Calculated properties

When ZrPtCuAl (F-43m) is calculated with DFT-r2SCAN, the ρ is 9.841 g/cc, the mean nearest-neighbor separation is 2.743 Å, the a is 6.336 Å and the mean bond length between the Pt site and its 8 nearest neighbours is 2.743 Å. We ran optPBE-vdW on orthorhombic SrLuCo₄Ge₄ (Cmmm, orthorhombic) and found that its calculated band gap Eg is 0.00 eV. When orthorhombic Ti₂BC (Amm2, orthorhombic) is calculated with DFT-r2SCAN, the DOS within ~0.4 eV of EF is 0.354 states/eV per atom and the maximum zone-centre vibrational frequency of the computational cell is 688.2 cm^-1. When Hf2MnRh (P4/mmm) is calculated with DFT (LDA) (remark: doubtful), the Fermi velocity averaged over the Fermi surface is 3.290 10⁵ m/s.